Computed values

DD-PBE0 on HSE06 geometries run on β-Ga2O3 (C2/m), Mo on Ga's site, charge +2, spin 1/2, on the Ga site with 6 O at a mean 2.00 Å, about Cs symmetry, nucleus: Ga with 6 O at 1.91 to 2.11 Å, 3.14 Å from the atom with the most spin, mean of 2 alike (remark: the isotropic part lacks core polarization) finished: ⁶⁹Ga isotropic hyperfine coupling = 125 MHz, axial hyperfine coupling constant b of ⁶⁹Ga (with A∥ = a + 2b) = 3.41 MHz
r2SCAN + T-matrix and Boltzmann transport run on 2H-AlN, Zr incorporated on the Al sublattice (ZrAl), charge state -1, 2 unpaired electrons, free-carrier scattering neglected, defect concentration 1 × 10²⁰ cm⁻³, directionally averaged (remark: this method missed its lab check on dopants that give free carriers; the defect's scattering is probably a little low; leaves out scattering by the defect's spin or reorientation) finished: suppression of the phonon thermal conductivity at 300 K = 67 %, defect-induced thermal resistivity at 300 K = 5.8 m K/kW